formula  symmetry  theory  reflectance (450 nm) [%]  reflectance (550 nm) [%]  reflectance (633 nm) [%]  reflectance (650 nm) [%]
Ta2NiAl3  R-3m  r2SCAN meta-GGA  52  47  49  49
Ti3NbIn2  P4/mmm  r2SCAN meta-GGA  48  52  54  54
Nb2BeB  Amm2  r2SCAN meta-GGA  47  50  51  52
CuNiSe3  C2/m  r2SCAN meta-GGA  57  60  61  61